Simulation summary

Al5Ga3P8 (space group Amm2), Zn_Ga (site 2 of 2), 1/6 substitution | HSE | substitution energy 1.52 eV